DFT results

Task: estimate the r2SCAN+rVV10 result for C3Sb4 in P321.
Answer: V/N 21.5 Å3/atom

Q: What does r2SCAN give for Cu3GaO6 in R3?
A: The V/N is 9.5 Å3/atom.